Computed values

W-terminated WC-type WC(0001) / hcp Ru(0001) junction, listed from the bottom up, matched at 13:16 surface cells, strained by up to 1.5%, each crystal's close-packed rows turned from the last one's by 14° by DFT (PBEsol) (remark: the same calculation in r2SCAN missed its lab check; an idealized interface) -> work of adhesion W_ad of the WC (lower)/Ru (upper) interface 5.35 J/m²
the coincidence interface of Rh(111) with Ti(0001), matched at 16:13 surface cells, rotated by 13.9°, Ti strained by 1.6% and 1.6% by RPBE (remark: the same calculation in r2SCAN missed its lab check; an idealized interface; its electronic or magnetic state is unsure) -> work of adhesion 4.70 J/m²
the fcc Cu(111) / 7 atomic planes of hcp Ru(0001) / fcc Cu(111) junction, listed from the bottom up, matched at 13:12:13 surface cells, strained by up to 1.8%, each crystal's close-packed rows turned from the last one's by 16° then 16°, the two leads aligned by r2SCAN meta-GGA (remark: this method missed its lab check; an idealized interface) -> work of adhesion between the Ru and the upper Cu 3.33 J/m²
N-terminated rock-salt TiN(111) / hcp Ru(0001) junction, listed from the bottom up, matched at 7:9 surface cells, strained by up to 1.2%, each crystal's close-packed rows turned from the last one's by 19° by r2SCAN meta-GGA (remark: this method missed its lab check; an idealized interface; it has moments that may be an artifact) -> work of adhesion W_ad of the TiN (lower)/Ru (upper) interface 2.58 J/m²
MoSi2(110)/TiN(111)/MoSi2(110) trilayer (C11b MoSi2, 11 atomic layers of N-terminated rock-salt TiN), listed from the bottom up, matched at 3:7:3 surface cells, strained by up to 0.8%, each crystal's close-packed rows turned from the last one's by 19° then 19° by r2SCAN meta-GGA (remark: this method missed its lab check; an idealized interface) -> W_ad (TiN/upper MoSi2) 2.44 J/m²
fcc-Cu(111)/rs-TiN(111)/fcc-Cu(111) with an N-terminated, 3-atomic-layer TiN film, listed from the bottom up, matched at 13:9:13 surface cells, strained by up to 1%, each crystal's close-packed rows turned from the last one's by 14° then 14°, the two leads aligned by r2SCAN meta-GGA (remark: this method missed its lab check; an idealized interface) -> work of adhesion W_ad of the interface between TiN and the top Cu layer 3.61 J/m²
interface between NaCl-type ZrN(001) and fcc Ir(111), listed from the bottom up, matched at 3:5 surface cells, strained by up to 1.3%, each crystal's close-packed rows turned from the last one's by 14° by DFT (PBEsol) (remark: the same calculation in r2SCAN missed its lab check; an idealized interface) -> work of adhesion W_ad of the ZrN (lower)/Ir (upper) interface 2.77 J/m²
bcc Mo(110) / C11b WSi2(110) junction, listed from the bottom up, matched at 10:4 surface cells, strained by up to 0.7%, each crystal's close-packed rows turned from the last one's by 5° by RPBE (remark: the same calculation in r2SCAN missed its lab check; an idealized interface; a lower structure may exist) -> W_adh, WSi2 on Mo 3.92 J/m²